First-principles data

[HISS+SOC] BiTe2Br4 (space group P-1, #2), atomically thin sheet, thickness 1 layer: computed band gap = 1.7 eV
[PBEsol] (101)-oriented AgPt4 surface (space group I4/m, #87), thickness t = 9.9 Å: surface energy = 2.2 J/m2
[SOGGA11] Ta3Nb2C2N3 (space group P3m1), Hf substituting for Ta (site 1 of 3), 1 in 12: substitution energy = 0.3 eV
[TASK] ordered In0.25Ga0.5Al0.25P (space group Amm2, #38): computed widest gap near the Fermi level = 2.198 eV, computed gap between filled and empty levels = 2.198 eV
[WC] (010)-oriented AlGa3BAs5 surface (space group Cm, #8), thickness t = 3.9 Å: ionization energy = 5.4 eV
[HSEsol] GdFe2B2 (space group I4/mmm), (101) surface, 10.0 Å film: computed band gap = 0.0 eV
[PBEsol] (100)-oriented ordered Cs0.5Rb0.5HCl2 surface (space group I422, #97), thickness t = 14.3 Å: surface energy = 0.1 J/m2
[MACE-MPA-0 (machine-learned potential)] InAu6Mg (space group P-6m2, #187), neutral O in an interstitial position, 24-atom cell, chemical potentials of the pure elements: formation energy = -0.4 eV
[r2SCAN] Si4C3Ge (space group Pmc2_1, #26), neutral Ge on the Si site (next to 2 C), 32-atom cell, chemical potentials of the pure elements: formation energy = 0.6 eV
[r²SCAN+D3(BJ)-ATM] ScAuIn (space group P63/mmc), (10-10) surface, 16.5 Å film: density of states within about 0.2 eV of the Fermi level = 0.575 states/eV per atom
[HSE06] (100)-oriented GaCu2Y2 surface (space group Immm, #71), thickness t = 8.2 Å: density of states within about 0.2 eV of the Fermi level = 0.658 states/eV per atom
[PET-OMat-S (machine-learned potential)] Li2CaAg2As2 (space group R-3m), (10-11) surface, 7.5 Å film: surface energy = 0.7 J/m2
[SevenNet-0 (machine-learned potential)] Bi3AsS3 (space group P21/m), Ge substituting for As, 1 in 4: substitution energy = 0.6 eV
[r2SCAN] Al5Ru6Ta (space group Cmmm, #65), neutral missing Ru atom (next to 6 Al, 6 Ru and 2 Ta), 36-atom cell, chemical potentials of the pure elements: formation energy = 2.1 eV
[PET-OMAD-S+D3(BJ) (machine-learned potential)] CsRb2Na15As6 (space group P31m): highest zone-centre vibration of the computed cell = 230.6 cm⁻¹, energy of mixing from RbNa5As2 and CsNa5As2 in the P3m1 structure = 2.052 meV/atom
[r2SCAN] Pt3NiS4 (space group Fmmm, #69): mean distance from Ni to its 4 nearest neighbours = 2.218 Å